DFT results

With r2SCAN + T-matrix and Boltzmann transport, we obtain for an Al_i center in 4H-carborundum (P63mc) (4H structure, charge state +3, defect density 1e20 cm^-3, orientationally averaged, electron-phonon scattering not included) (remark: this method missed its lab check on dopants that give free carriers; the defect's scattering is probably a little low) a 200 K lattice thermal conductivity of 502 W/mK, a 400 K lattice thermal conductivity of 179 W/mK and a 600 K lattice thermal conductivity of 113 W/mK.